crystal & system & method & remark & result \\
\hline
amorphous SiO2 surface bearing 4.1 OH groups per nm² & reaction O-H* + HfCpCl3 → O-HfCl3* + CpH (HfCpCl3 = trichloro(cyclopentadienyl)hafnium) at a full inhibitor layer of bis(dimethylamino)dimethylsilane (bound by SiMe2(NMe2)2 + H* → SiC4H12N* + C2H7N; 2.1 per nm²), 1.45 nm² cell & r2SCAN+rVV10 & not checked against measurements; one patch of a glass that a learned potential made; the separated products may be too high; the slab has a lower form & reaction energy between isolated reactants and isolated products 0.56 eV \\
breakdown of CH3NC(CH3)(O)NCH3 already adsorbed on ruthenium (0001) into CH3NC(CH3)O* and CH3N* & - & optB88-vdW//rev-vdW-DF2 & not checked against measurements & surface reaction energy ΔE, each adsorbate in its own cell -1.60 eV \\
otherwise hydrogen-terminated 4H-SiC(000-1) surface & reaction CH3* + H* → CH2* + H2(g) (elimination from an adsorbed fragment; the group's H leaves with the other site's H) at two neighbouring top atoms (C-CH3 and C-H), 0.98 nm² cell & RPBE//r2SCAN+rVV10 & not checked against measurements & reaction energy to the separated products 3.74 eV; reaction energy (to the adsorbed products, before desorption) 3.76 eV; ΔE_des (gaseous product) -0.02 eV \\
OH-covered Cu2O(100) (5.6 bridging OH per nm²), a model for native Cu oxide & reaction HfCl4 → HfCl3* + Cl* at a full inhibitor layer of (dimethylamino)trimethylsilane (bound by SiMe3(NMe2) + H* → SiC3H9* + C2H7N; 2.8 per nm²), less one molecule per cell,, 1.43 nm² cell & optB88-vdW//r2SCAN+rVV10 & not checked against measurements & ΔEr for forming the adsorbed products from the non-interacting reactants -1.71 eV \\
amorphous HfO2 surface bearing 6.7 OH groups per nm² & reaction [C2H5O]* + HfCl4 → Cl* + [C2H5O]HfCl3 at a full inhibitor layer of ethanol (bound by EtOH + OH* → C2H5O* + H2O; 5.9 per nm²), less one molecule per cell,, 1.19 nm² cell & HSE06-D3(BJ)//r2SCAN+rVV10 & not checked against measurements; in the adsorbed product the ligand only bridges to the surface; one patch of a glass that a learned potential made & ΔEr for forming the adsorbed products from the non-interacting reactants -1.79 eV \\
cyclo[CCHCH(O)CHCHCH]* + O* → cyclo[CCCH(O)CHCHCH]* + OH* on Ir(211) & - & rev-vdW-DF2 & not checked against measurements & surface reaction energy ΔE, each adsorbate in its own cell -0.10 eV \\
surface reaction HCl(ads) → Cl(ads) + H(ads) on tetragonal MoSi2(112) (Si-terminated, F precoverage 9.7 nm⁻²) & 1.24 nm² cell & rev-vdW-DF2 & not checked against measurements; the surface itself rearranges; the layer rearranges into a higher form than its reference, and a lower one may exist; may include a further rebuilding of the surface & surface reaction energy ΔE, each adsorbate in its own cell -0.54 eV \\
the reaction NbH2(Cp)* → NbH2* + (Cp)* on Si-terminated NbSi2(10-12) & - & r2SCAN+rVV10//rev-vdW-DF2 & this method puts whole depositions too far uphill; the surface itself rearranges & surface reaction energy ΔE, each adsorbate in its own cell 1.93 eV \\
Langmuir–Hinshelwood step Al(C2H5)2* + Ti(N(CH3)2)2Cl2* → Al(C2H5)2Cl* + Ti(N(CH3)2)2Cl* on the Al-terminated Al3Ti(110) facet & - & rev-vdW-DF2 & this method puts whole depositions too far uphill & surface reaction energy ΔE, each adsorbate in its own cell 0.14 eV \\
clean (110) surface of tungsten & reaction MoF6 → MoF5* + F* at a full inhibitor layer of acetylacetone (enol) (bound by Hacac → C5H7O2* + ½ H2; 2.7 per nm²), less one molecule per cell,, 1.48 nm² cell & rev-vdW-DF2//r2SCAN+rVV10 & not checked against measurements & ΔEr for forming the adsorbed products from the non-interacting reactants -4.00 eV \\
bare TiN(100) & reaction GaMe3 → GaMe2* + Me* (GaMe3 = trimethylgallium), 1.16 nm² cell & optB88-vdW//r2SCAN+rVV10 & not checked against measurements & ΔEr for forming the adsorbed products from the non-interacting reactants -0.72 eV \\
H/Si(100)-(2×1) at one H per dimer atom & reaction SiH4 → SiH3* + H* (opening one of the surface's Si-Si bonds), 1.18 nm² cell & r2SCAN+rVV10 & not checked against measurements & ΔEr for forming the adsorbed products from the non-interacting reactants -0.22 eV \\
amorphous TiO2 surface bearing 4.1 OH groups per nm² & reaction [C2H5O]* + MoO2Cl2 → Cl* + [C2H5O]MoO2Cl at a full inhibitor layer of ethanol (bound by EtOH + OH* → C2H5O* + H2O; 4.1 per nm²), less one molecule per cell,, 1.46 nm² cell & HSE06-D3(BJ)//r2SCAN+rVV10 & not checked against measurements; one patch of a glass that a learned potential made & reaction energy between isolated reactants and isolated products -0.01 eV \\
CH3NCH* dissociation to CH3NC* + H* at the (111) surface of molybdenum & - & optB88-vdW//rev-vdW-DF2 & not checked against measurements & surface reaction energy ΔE, each adsorbate in its own cell -0.38 eV \\
the reaction Ta(CH3O)2(NH3)* → Ta(CH3O)2* + NH3* on N-terminated ε-TaN(10-11) & - & RPBE//rev-vdW-DF2 & this method puts whole depositions too far uphill & surface reaction energy ΔE, each adsorbate in its own cell -0.72 eV \\
TiBr4(ads) → TiBr3(ads) + Br(ads) on Si-terminated C54-phase TiSi2(111) & - & rev-vdW-DF2 & this method puts whole depositions too far uphill & surface reaction energy ΔE, each adsorbate in its own cell -0.23 eV \\
non-crystalline Si3N4 with 4.3 surface NH2 and 4.3 surface NH per square nanometer & reaction N-H* + MoO2Cl2 → N-MoO2Cl* + HCl at a full inhibitor layer of CF3C2H4SH (bound by CF3C2H4SH + NH2* → C3H4SF3* + NH3; 3.4 per nm²), 1.16 nm² cell & r2SCAN+rVV10 & not checked against measurements; its edge-sharing tetrahedra may be unusually reactive; one patch of a glass that a learned potential made; the slab has a lower form & ΔEr for forming the adsorbed products from the non-interacting reactants 0.64 eV \\
the reaction SiICH2CHCH2* → SiCH2CHCH2* + I* on Si-terminated NiSi2(111) & - & rev-vdW-DF2 & not checked against measurements & surface reaction energy ΔE, each adsorbate in its own cell -0.02 eV \\
C2H6_ad → 2 CH3_ad on Rh(211) & - & RPBE//rev-vdW-DF2 & not checked against measurements & surface reaction energy ΔE, each adsorbate in its own cell -0.02 eV \\
otherwise Cl-terminated Si(001)-(2×1) & reaction GeCl2(g) → GeCl2* (addition to dangling bonds; the Ge atom bridges the two sites) at the two atoms of one dimer (bare Ge and bare Ge), 2.36 nm² cell & ωB97M-V//r2SCAN+rVV10 & not checked against measurements & reaction energy from separated reactants to product -1.00 eV \\
the reaction SiHCl2* → SiHCl* + Cl* on Si-terminated MnP-type RhSi(011) (axes b < a < c) & - & optB88-vdW//rev-vdW-DF2 & not checked against measurements & surface reaction energy ΔE, each adsorbate in its own cell -0.31 eV \\
the reaction acac* + NH3* → Hacac* + NH2* on Ni(111) & Hacac: acetylacetone (enol), acac: acetylacetonate & RPBE//rev-vdW-DF2 & not checked against measurements & surface reaction energy ΔE, each adsorbate in its own cell 0.50 eV \\
the reaction CHOH* → COH* + H* on Si-terminated tetragonal WSi2(112) & - & RPBE//rev-vdW-DF2 & not checked against measurements; the surface itself rearranges & surface reaction energy ΔE, each adsorbate in its own cell 0.02 eV \\
elementary step Al(N(CH3)2)2* + IrF6* → Al(N(CH3)2)2F* + IrF5* on IrAl(110) with mixed Al/Ir termination & - & r2SCAN+rVV10//rev-vdW-DF2 & this method puts whole depositions too far uphill; the surface itself rearranges & surface reaction energy ΔE, each adsorbate in its own cell -2.79 eV \\